DFT results

Within PBE+D3, ordered Ba0.75Sr0.25Si2 in C2/m, #12 is found to have an average DOS within approximately ±0.4 eV of the Fermi level of 0.330 states/eV per atom.
ordered Cu2Sb0.5As0.5 in P4mm, #99 (biaxially strained by +2.25% in the (001) plane) was studied in PBE, where its average DOS within approximately ±0.4 eV of the Fermi level equals 0.325 states/eV per atom.
A neutral boron vacancy (V_B) (site 1 of 3) in YB4 (yttrium boride) in P4/mbm, #127 (40 atoms per supercell) was studied in r2SCAN, where its average DOS within approximately ±0.4 eV of the Fermi level equals 0.164 states/eV per atom.
Within LDA, Zn substituting for Al (next to 9 Al and 3 Co) in MoCoAl10 in R-3 (2.5% Zn) is found to have an average DOS within approximately ±0.4 eV of the Fermi level of 0.456 states/eV per atom.
Tin on the aluminum site (Sn_Al) in InAlTe3 (indium aluminum telluride) in R-3, #148 (substituted fraction x = 1/6) was studied in rev-vdW-DF2, where its average DOS within approximately ±0.4 eV of the Fermi level equals 0.160 states/eV per atom.
MnInAl intermetallic in Fmmm, #69 was studied in PW91, where its average DOS within approximately ±0.4 eV of the Fermi level equals 0.624 states/eV per atom, its degree of spin polarisation around EF equals -20.06 % and its highest spin magnetic moment among all atomic sites equals 1.700 Bohr magnetons.
Within PBEsol+U, the neutral oxygen interstitial (O_i) in ordered Zr3Co2Ge0.5Si2.5 in Cm, #8 (48 atoms per supercell) is found to have an average DOS within approximately ±0.4 eV of the Fermi level of 0.675 states/eV per atom.
CrGe2Se2S in Immm was studied in r2SCAN, where its average DOS within approximately ±0.4 eV of the Fermi level equals 0.262 states/eV per atom, its degree of spin polarisation around EF equals 98.19 % and its highest spin magnetic moment among all atomic sites equals 3.828 Bohr magnetons.